Simulation summary

compound; space group; case; theory; remark; defect formation enthalpy with the Fermi energy at midgap [eV]
10H-zinc sulphide; P63mc; In_Zn, site 2b at 1/3 2/3 0.1, in the growth that favours it most; r²SCAN with HSE06 band edges; further charges may be stable; 0.15
Sc2Ni2O7; Fd-3m; F_O, site 48f at 0.34 0.12 0.12, in equilibrium with the phases into which the crystal would decompose; r²SCAN with HSE06 band edges; further charges may be stable; 0.41
PbIBr (lead bromide iodide); Pnma; Se_Br, in the growth that favours it most; r²SCAN+rVV10 with HSE06 band edges; -; 0.58
InZn3AgS5; P1; V_S, site 1a at 0.39 0.02 0.99, in the growth that favours it most; r²SCAN with HSE06 band edges; further charges may be stable; 1.86
NaRbS; P4/nmm; vanadium dopant on a Na site, in the growth that favours it most; r²SCAN+rVV10 with HSE06 band edges; further charges may be stable; 0.61
CuY3GeS7; P63; V_Cu, in the growth that favours it most; r²SCAN with HSE06 band edges; -; -0.17
TaBa3NaO6; R-3c; Mg_Na, in the growth that favours it most; r²SCAN with HSE06 band edges; further charges may be stable; -0.68
Ca5Si2N6; C2/m; Si_N, site 4i at 0.39 0 0.58, in the growth that favours it most; r²SCAN with HSE06 band edges; -; 2.38